DFT results

transition-state theory on rev-vdW-DF2//r2SCAN+rVV10 (no better than guessing on published processes) gives the initial uptake of MoCl5 after the inhibitor acetylacetone (enol) (100 Pa; a layer with a one-molecule gap in each cell wherever it stays) on adsorbate-free Mo(110) paired with hydroxylated monoclinic-phase ZrO₂(1̄11) bearing 4.5 bridging OH per square nanometre (partial pressure of the precursor: 10 Pa) (remark: this method missed its lab check on sticking probabilities; first steps on ideal surfaces, not a film's selectivity; the limits are for a further step that takes 1 s or no time; this approach missed its lab check on selectivity; uptake on Mo(110) may be too high; uptake on ZrO2 may be too high) a lower limit of log10 of the uptake-rate ratio Mo(110)/ZrO₂ at 250 °C of 0.0, a lower limit of log10 of the uptake-rate ratio Mo(110)/ZrO₂ at 400 °C of 0.0, a lower limit of log10 of the uptake-rate ratio Mo(110)/ZrO₂ at 550 °C of -3.0, an upper limit of the log10 uptake-rate ratio Mo(110)/ZrO₂ at 250 °C of 4.3, an upper limit of the log10 uptake-rate ratio Mo(110)/ZrO₂ at 400 °C of 5.8 and an upper limit of the log10 uptake-rate ratio Mo(110)/ZrO₂ at 550 °C of 5.7.